First-principles data

crystal, space group, case, method, result
LiMgPtSb, "F-43m, no. 216", -, HSE, minimum optical phonon frequency ω_min at the Γ point (imaginary modes negative) 76.18 cm⁻¹
ZrMoN, "P4/nmm, no. 129", uniaxially strained by -0.5% along [110], SCAN, average DOS within approximately ±0.2 eV of the Fermi level 0.392 states/eV per atom